We ran r2SCAN+U+rVV10 on tetragonal CaCrCl₄ (I4/mcm) and found that its crystallographic density Dx is 2.77 g/cm3 and its energy relative to competing phases is 32 meV/atom.

When U4BC3 (C2/m) is calculated with DFT (r2SCAN), the crystallographic density Dx is 14.55 g/cm3, the cohesive energy (E_coh) is 6.71 eV/atom and the electronic DOS g(EF) is 0.984 per eV per atom.

We ran DFT (r2SCAN) on tetragonal ordered KMg₀.₅Cd₀.₅F₃ (P4/mmm) and found that its crystallographic density Dx is 3.71 g/cm3, its energy relative to competing phases is 26 meV/atom and its cohesive energy (E_coh) is 4.09 eV/atom.

When Li2BeGeO4 (Pc) is calculated with DFT (r2SCAN), the crystallographic density Dx is 3.55 g/cm3, the energy relative to competing phases is -26 meV/atom and the cohesive energy (E_coh) is 5.14 eV/atom.

We ran r2SCAN+rVV10 on rhombohedral TlOBr (R3̄m) and found that its crystallographic density Dx is 8.14 g/cm3 and its cohesive energy (E_coh) is 2.93 eV/atom.

We ran DFT (r2SCAN) on α-Sn (Fd3̄m) and found that its crystallographic density Dx is 5.57 g/cm3, its energy relative to competing phases is 0 meV/atom, its cohesive energy (E_coh) is 3.26 eV/atom and its electronic DOS g(EF) is 0.01 per eV per atom. When it is measured, the density is 5.75 g/cm³ (grey tin, 293 K) and the cohesive energy is 72.2 kcal/mol, or 3.13 eV per atom (gray tin, atomization energy).

When monoclinic Ga(SO₄)F (C2/c) is calculated with r2SCAN+rVV10, the crystallographic density Dx is 3.99 g/cm3, the energy relative to competing phases is -12 meV/atom and the cohesive energy (E_coh) is 4.55 eV/atom.

When cubic Rb₃NaTe (Pm3̄m) is calculated with DFT (PBE), the crystallographic density Dx is 1.90 g/cm3 and the cohesive energy (E_coh) is 1.66 eV/atom.